Simulation summary

Within PET-OMat-S (machine-learned potential), In3Al2P2Sb3 [Imm2] is found to have an incompressibility of 49 GPa.

Within PET-OMAD-S (machine-learned potential), RuCoNi2Si8 [Cmmm] (at 4 GPa) is found to have an atomic volume of 13.0 Å3/atom.

lanthanum titanium vanadium sulfide (La₂TiVS₆) [Fm3̄m] was studied in SevenNet-l3i5 (machine-learned potential), where its formation energy from the elements equals -1.52 eV/atom.

cadmium magnesium zinc telluride (Cd₄Mg₃ZnTe₈) [I4̄m2] (at a pressure of 1.5 GPa) was studied in mBJ, where its harmonic mean of the directional hole effective masses equals 0.384 m₀.

potassium lanthanum ruthenium oxide (KLaRu₂O₆) [P4/mmm] was studied in SevenNet-l3i5 (machine-learned potential), where its shear modulus (VRH average) equals 58.60 GPa, its isotropic Young's modulus in the Voigt–Reuss–Hill (VRH) scheme equals 157.4 GPa, its elastic stiffness constant C11 equals 270.5 GPa, its elastic stiffness constant C12 equals 93.35 GPa, its elastic stiffness constant C13 equals 132.5 GPa and its elastic stiffness constant C33 equals 251.1 GPa.

Within PET-OMat-S (machine-learned potential), InNaB₂C₂ [P3̄m1] is found to have an atomic volume of 11.1 Å3/atom.

YNi₅Sn intermetallic [Pnma] was studied in GGA-PBE, where its unit cell dimension a equals 8.046 Å, its cell parameter along the b axis equals 4.858 Å and its unit-cell edge length c equals 10.22 Å.

Ge2C3 [R3m] (-3% biaxial strain in the (0001) plane) was studied in DFT-LDA (remark: doubtful), where its near-Fermi-level density of states (DOS, window half-width ≈ 0.2 eV) equals 0.145 states/eV per atom.

Within MACE-MPA-0 (machine-learned potential), lanthanum titanium silicide (LaTi₃Si₄) [Pm] ((010)-plane biaxial strain: -1.2%) is found to have an elastic strain energy of 3.130 meV per atom and an average in-plane normal stress (+ tensile, − compressive) of -2.409 GPa.

Within WC, zirconium titanium nickel silicide (ZrTi₂NiSi₄) [Pm] is found to have a near-Fermi-level density of states (DOS, window half-width ≈ 0.2 eV) of 0.578 states/eV per atom.

Within rev-vdW-DF2, vanadium tungsten nitride (V₂WN₃) [P6̄2c] (remark: doubtful) is found to have a near-Fermi-level density of states (DOS, window half-width ≈ 0.4 eV) of 0.372 states/eV per atom.

Within DFT-LDA, Zr₃S₂Se₂Te₂ [C2/m] is found to have an atomic volume of 24.7 Å3/atom.